Simulation summary

1. γ-VH2, biaxial ε_∥ = -1%, (001) plane: r²SCAN electrical resistivity at 300 K 13.9 uOhm cm
2. IrAgNiAl3 [P4mm]: r²SCAN electrical resistivity at 300 K 9.7 uOhm cm